According to r²SCAN+rVV10, a tetragonal Zr2Ni(101)/hexagonal AlN(10-10) junction has a shortest nearest-neighbor distance across the interface of 2.15 Å and an interface dipole potential of 0.18 eV.